Calculated properties

| compound | system | functional | remark | thermodynamic energy threshold E$_{thr}$ at 0 K [eV] |
|---|---|---|---|---|
| the gas-phase dissociative electron attachment e⁻ + ZnMe(CF3) → Zn(CF3) + CH3⁻ | - | r²SCAN-D4//ωB97X-D3(BJ) | not checked against measurements | 3.06 |
| gas-phase electron–HNCO collision process yielding the HNC⁺ fragment ion, a neutral O atom and 2 free electrons | parent molecule: isocyanic acid | CCSD(T)//ωB97X-D3(BJ) | - | 17.67 |
| gas-phase dissociative ionization e⁻ + GeMe3F → GeMe2F⁺ + CH3 + 2 e⁻ | - | B2GP-PLYP-D3(BJ)//ωB97X-D3(BJ) | not checked against measurements | 10.43 |
| the gas-phase dissociative electron attachment e⁻ + GeH(OH) → Ge(OH)⁻ + H | - | PBE0-D3(BJ)//ωB97X-D3(BJ) | not checked against measurements | 2.08 |
| gas-phase ion-pair formation e⁻ + Ru(CO)4(CNMe) → Ru(CO)3(CNMe)⁻ + CO⁺ + e⁻ | CNMe: methyl isocyanide | B2GP-PLYP-D3(BJ)//ωB97X-D3(BJ) | not checked against measurements | 14.09 |
| reaction ZnCl(NC$_4$H$_8$)(g) + e⁻ → ZnCl⁻(g) + NC$_4$H$_8$(g) | ligand: pyrrolidino | B2GP-PLYP-D3(BJ)//ωB97X-D3(BJ) | not checked against measurements | 0.74 |
| the gas-phase ion-pair formation e⁻ + Se(SiMe3)F → SeF⁻ + SiMe3⁺ + e⁻ | - | PBE0-D3(BJ)//ωB97X-D3(BJ) | not checked against measurements | 7.36 |
| gas-phase dissociative ionization e⁻ + ZnCl(OPh) → Zn(OPh)⁺ + Cl + 2 e⁻ | - | PBE0-D3(BJ)//ωB97X-D3(BJ) | not checked against measurements; a ground state's spin is unsure | 11.83 |
| dissociative attachment process e + AlF$_3$ → F + AlF$_2$⁻ in the gas phase | - | ωB97M-V//ωB97X-D3(BJ) | not checked against measurements | 4.56 |
| reaction GaCl$_2$(NH$_3$)(g) + e⁻ → GaCl$_2$⁻(g) + NH$_3$(g) | - | ωB97M-V//ωB97X-D3(BJ) | not checked against measurements | -2.20 |
| the gas-phase dissociative electron attachment e⁻ + SeOF3 → SeOF2⁻ + F | - | ωB97M-V//ωB97X-D3(BJ) | not checked against measurements | -1.16 |
| the gas-phase ion-pair formation e⁻ + CoCl2(NHMe2) → CoCl2⁻ + HNMe2⁺ + e⁻ | - | r²SCAN-D4//ωB97X-D3(BJ) | not checked against measurements | 6.75 |